{"compound": "intermetallic MgSn2", "space_group": "C2/c", "method": "GGA-PBEsol", "volume per atom [Å3/atom]": 24.4}